With r2SCAN ΔSCF on r2SCAN+rVV10 geometries, we obtain for a surface Ni atom (bonded to 6 Al and 3 Ni, and to C of the adsorbate; 0.2 Å below the adsorbate-free surface's top heavy atom) beside intact adsorbed CO2 on clean (110)-oriented NiAl surface (coverage 1.08 per nm²) (remark: its lab check passed, but had no case like this; at best metastable, as a reacted form is lower) a Ni 2p3/2 binding energy (referenced to the Fermi level, calibrated to one measured line) of 853.09 eV, a Ni 2p3/2 chemical shift referenced to the substrate's own Ni 2p3/2 line of 0.22 eV, a Ni 2p3/2 core-level shift excluding final-state screening, relative to the same line of the substrate of 0.18 eV and a final-state component of the Ni 2p3/2 CLS (referenced to the substrate line) of 0.04 eV.
With RPBE ΔSCF on r2SCAN+rVV10 geometries, we obtain for a surface Ni atom (bonded to 4 Si, and to Al of the adsorbate; 0.1 Å below the adsorbate-free surface's top heavy atom) beside reacted AlMe2(OiPr) (split into C4H10AlO (on Ni and Si) and CH3 (on Si)) on bare NiSi(010), in the setting Pnma, whose b is the shortest axis (coverage 0.44 per nm²) (remark: its lab check passed, but had no case like this; the thin slab distorts; the surface is metastable, as it has a lower form; its calibration, in a metal, may not carry over; other products may be lower) a Ni 2p3/2 binding energy (referenced to the Fermi level, calibrated to one measured line) of 853.23 eV.